## CaPb2O5 [P-1]
MGGAC results
conduction-band effective mass: 0.31 m_0

## AgGaS2 [P3m1], -3% uniaxial strain along [11-20]
r2SCAN results
remark: doubtful: the cells may differ in a second way, such as a distortion that only some of them made, so their differences needn't come from the stated change
conduction-band effective mass: 0.50 m_0